DFT results

Ga3As2Sb (P-4m2), Ge_Sb, on 1 of 4 sublattice sites / r2SCAN / calculated maximum gap around the Fermi energy 0.338 eV / calculated ε(lowest unoccupied) − ε(highest occupied) 0.000 eV
Ga4Au7Y3 (P-1), V_Au⁰ (next to 6 Au, 2 Ga and 4 Y), 28 atoms per supercell / HSE06 (remark: doubtful: a label or description may not fit the structure that was computed) / near-Fermi-level density of states (DOS, window half-width ≈ 0.4 eV) 0.378 states/eV per atom
MgMnCu2S4 (I-42m), (100) surface, 5.3 Å film / LDA (remark: doubtful: it includes the strain energy of another functional's geometry) / γ_surf 1.13 J/m2
AgZrHf (I4mm), (1 0 0) surface, film 6.4 angstroms in thickness / r2SCAN / WF 3.43 eV
NiAg2Al4 (I4mm), (100) surface, 5.7 Å film / HSEsol (remark: doubtful: it includes the strain energy of another functional's geometry) / γ_surf 1.07 J/m2
Sr2NiCuSb2 (P-6m2), Fe substituting for Ni, 1 in 4 / optPBE-vdW / spin polarization near the Fermi level -9.36 % / total spin moment per cell 2.562 Bohr magnetons / highest spin magnetic moment among all atomic sites 2.588 Bohr magnetons
Rh4CaP3 (P4/mmm), Pt_Rh, on 1 of 16 sublattice sites / HSE06 / substitution energy E_sub 0.84 eV
GaCu2La2 (P4/mbm), (1 0 1) surface, film 3.5 angstroms in thickness / r2SCAN / mean NN distance 2.657 angstrom / slab thickness d between the centres of the outermost atoms 2.893 angstrom / separation of the closest pair of atoms 2.466 angstrom
AlAgAu4Mg2 (R-3m), V_Mg⁰, 32-site supercell, all Δμ = 0 relative to the elemental phases / HSE06 (remark: doubtful: it includes the strain energy of another functional's geometry) / formation energy 1.47 eV
HgCN2 (P2_1/c), Cu_Hg, on 1 of 8 sublattice sites / r2SCAN+rVV10 (remark: doubtful: a label or description may not fit the structure that was computed) / average of the 2 shortest interatomic distances from the doping site 1.959 angstrom
CrLiSe2 (P-3m1) / HISS / calculated E_gap 1.68 eV
NbW2TiO8, slab cut parallel to the (010) plane, around 10 Å in thickness, indices relative to the ordered structure's axes / r2SCAN / near-Fermi-level density of states (DOS, window half-width ≈ 0.2 eV) 0.495 states/eV per atom
half-Heusler PtTiGe, vanadium-for-Ti substitution, on 1 of 8 sublattice sites / HSE06 (remark: doubtful) / calculated maximum gap around the Fermi energy 0.557 eV
AlZnTi3 (Cmcm) / r2SCAN / ΔH_f -0.28 eV atom⁻¹
Ga2AlB2P5 (Cm), (010) surface, 5.3 Å film / r2SCAN / calculated E_gap 0.28 eV
Ni4Pt4Mg (I4/mmm) / r2SCAN (remark: doubtful) / elastic tensor component C44 126.8 GPa / Γ-point frequency of the computational cell's topmost phonon branch 359.8 cm^-1 / Poisson's ratio (Hill) 0.306 / longitudinal acoustic velocity (polycrystalline average) 4.639 km s⁻¹ / transverse acoustic velocity v_T in polycrystalline form 2.451 km s⁻¹ / Debye characteristic temperature from elastic data 343.9 K